First-principles data

According to DFT (PBEsol), tetragonal Sr2TiRuO6 (I4/m) (+3% uniaxial strain along [001], other dimensions held) has a magnetization M of 0.20 μ_B/atom.